C5OsSe5 (C2/c) | r2SCAN+rVV10 | mean distance from the Os site to its 5 nearest neighbours 1.927 Å